Calculated properties

Crystal, Space group, System, Method, Result
L12 Pd3La, -, -, isotropic Eliashberg theory in r2SCAN, "isotropic Eliashberg Tc (r2SCAN, SOC-corrected where applicable) 0.0 K"
AlGa7Sb8, F-43m, -, Boltzmann equation in r2SCAN, "κph anisotropy ratio (max/min, 300 K, r2SCAN-BTE) 1.00; κ_lat along the lowest-conductivity axis (T = 300 K, BTE, r²SCAN) 35.86 W/m-K; mean relative phonon linewidth at 300 K (BTE, r2SCAN) 0.50 %; average lattice thermal conductivity at 300 K (r2SCAN) 35.9 W/m-K"
GaCo4Fe, P3m1, -, r²SCAN, "plasma frequency anisotropy ωp,mid/ωp,max along the principal axes 1; total solar absorptance of a smooth, flat surface 35 %; visible light transmittance of a film 200 nm thick 0.00 %; plasmonic figure of merit −ε′/ε″ at 555 nm 0.22; reflectance at 555 nm 59 %; reflectance difference between polarizations at 555 nm 6 points"
PdNb2, Fmmm, -, r²SCAN, G 67 GPa; elastic modulus (E) 180 GPa
D03 AlCu3, -, -, r²SCAN, "300 K resistivity of 8-nm-wide square nanowires from r2SCAN, corrected for spin-orbit interaction where applicable 11.8 μΩ·cm; Drude momentum relaxation time of electrons at 300 K in r2SCAN, with any spin-orbit coupling correction included 12.9 fs; ρph(77 K) from Ziman's resistivity formula 0.81 μΩ·cm; r2SCAN plasma energy including any spin-orbit correction 9.26 eV; d ln ρe-ph/dT at T = 300 K (r2SCAN, SOC-corrected where applicable) 0.357 % per K; r2SCAN electrical resistivity anisotropy ratio (max/min, including any SOC correction) 1.00"
CdCu2SiSe4, I-42m, "temperature: 300, bands: hse06, carriers: holes, doping: 19", "derived from AMSET without the carriers' screening of phonons (r2SCAN's bands fitted to HSE06's, with spin-orbit coupling), and from the phonons' Boltzmann equation (r2SCAN)", peak p-type ZT at 300 K with the calculated lattice thermal conductivity 0.087
KSeO2F, P21/m, -, HSE, theoretical bandgap 4.8 eV
MgHg2ZnSe4, I-4, -, Boltzmann equation in r2SCAN+rVV10, "wave-like tunneling fraction of the lattice thermal conductivity at 300 K from r2SCAN with van der Waals corrections 18.38 %; κph anisotropy ratio (max/min, 300 K, r2SCAN-BTE) 1.15; κ_lat along the lowest-conductivity axis (T = 300 K, BTE, r²SCAN) 0.58 W/m-K; average frequency-normalised phonon broadening at 300 K from r2SCAN including dispersion interactions 5.7 %; orientation-averaged phonon thermal conductivity at 300 K from r²SCAN Boltzmann transport calculations 0.60 W/m-K"